First-principles data

crystal & space group & case & functional & remark & energy change ΔE on forming the pair from isolated defects [eV] \\
\hline
ZrV7C4S4 & P-3m1, trigonal & middle pair & DFT-HSE06 & doubtful: it includes the strain energy of another functional's geometry & 0.201 \\
B24AuSi7 & P1 & far pair & r2SCAN+D3(BJ) & doubtful: the reference from which the result counts may be unsound & -0.773 \\
Nb7B6S & C2 & middle pair & DFT-HSE06 & doubtful: it includes the strain energy of another functional's geometry & 0.361 \\
Mg2Zn6S2Te5I & Cm & middle pair & DFT-PBEsol & doubtful: the reference from which the result counts may be unsound & -0.322 \\